compound  theory  remark  result
GaAs (001) contacted by Zr<sub>2</sub>Ag  r2SCAN with HSE06 band edges  this method failed its lab check  Schottky barrier to the conduction band 0.39 eV; Schottky barrier to the valence band 0.84 eV
Mo<sub>3</sub>Si (111) (Pm-3n)/Sc<sub>2</sub>O<sub>2</sub>S (0001) (P6<sub>3</sub>/mmc) stack  r2SCAN+rVV10  -  closest atomic contact across the interface 2.03 angstrom; interface dipole barrier 0.36 eV
AlGaN<sub>2</sub> (0001) contacted by Pt<sub>5</sub>Ga<sub>3</sub>  r2SCAN with HSE06 band edges  this method failed its lab check  Schottky barrier to the conduction band 1.96 eV; Schottky barrier to the valence band 2.22 eV
Cu (110) (Fm-3m)/Bi<sub>2</sub>Se<sub>3</sub> (0001) (R-3m) interface  r2SCAN+rVV10 with HSE06 band edges  this method failed a lab check: a barrier's change between two metals on one substrate  Schottky barrier to the valence band 1.26 eV
Ca<sub>0.5</sub>Pb<sub>0.5</sub>Sn<sub>0.75</sub>Ti<sub>0.25</sub>O<sub>3</sub>–KTa<sub>x</sub>Nb<sub>1−x</sub>O<sub>3</sub> (x = 0.75) heterointerface, pseudomorphic on KTa<sub>0.75</sub>Nb<sub>0.25</sub>O<sub>3</sub>(001)  a dielectric-dependent hybrid + SOC  this method failed a lab check: barrier for electrons  electron barrier from the first layer into the second layer -1.152 eV
CuInSe<sub>2</sub> (110) (I-42d)/BeTe (110) (F-43m) heterointerface  HSE  this method missed its lab check  electron barrier from the substrate into the film -1.83 eV
In<sub>x</sub>Al<sub>1−x</sub>As (x = 0.0625)–In<sub>0.5</sub>Ga<sub>0.5</sub>As<sub>0.625</sub>P<sub>0.375</sub> heterointerface, pseudomorphic on In<sub>0.0625</sub>Al<sub>0.9375</sub>As(001)  HSE06 + SOC  -  electron barrier from the first layer into the second layer -0.377 eV; hole barrier from the first layer into the second layer -0.427 eV; calculated bandgap of the first layer 1.973 eV; calculated bandgap of the second layer 1.169 eV
AlGaAs<sub>2</sub> (001) contacted by In  r²SCAN  -  interfacial energy 0.27 J m-2